DFT results

TiIrCo4 [F-43m] was studied in DFT-PBEsol, where its net magnetization equals 0.98 μB per atom.
Rh3Ni3Cu [Cm] was studied in DFT (r2SCAN), where its ΔH_f equals 0.04 eV per atom.
Nb5Se4 [I4/m] was studied in AM05, where its DOS within ~0.2 eV of E_F equals 0.571 states/eV per atom.
PdPtCu4Zn6 [I4/mmm] was studied in hybrid DFT (HSE06), where its cell volume per atom equals 13.5 Å³ per atom.
Within PET-OMat-S (machine-learned potential), SbAsTe3 [P21/m] is found to have a minimum optical phonon frequency ω_min at the Γ point (imaginary modes negative) of 33.93 cm-1.
Within TASK, ordered MgS0.8Te0.2 [I-4] is found to have a lowest photon energy hν with α ≥ 10 μm⁻¹ of 5.666 eV, an optical reflectivity at a wavelength of 589 nm of 9.844 %, a real part of the complex refractive index at 589 nm of 1.914, an extinction coefficient k at 589 nm of 0.000, a real part of the complex refractive index at 193 nm of 2.819 and an extinction coefficient k at 193 nm of 0.376.
Within HSE12, CsRb3Gd4Se8 [R-3m] is found to have a net magnetization of 1.75 μB per atom.
Within DFT (r2SCAN), Na3Sr3Sb2Bi [P-62m] is found to have a ΔH_f of -0.99 eV per atom.
Within SevenNet-0 (machine-learned potential), Sc2V3Rh [R-3m] is found to have a ΔH_f of -0.26 eV per atom.
Mg2ScNi9 [R-3m] (-1% biaxial strain in the (0001) plane) was studied in DFT-PBEsol, where its net magnetization equals 0.06 μB per atom.
Within WC, TiC [P63/mmc] is found to have a ΔH_f of -0.46 eV per atom. When TiC (face-centred cubic, Fm-3m) is measured, the formation enthalpy is -183.8 kJ/mol (298 K).
Within mBEEF, FeNi5 [Cmmm] (+4.5% uniaxial strain along [001]) is found to have a net magnetization of 1.11 μB per atom.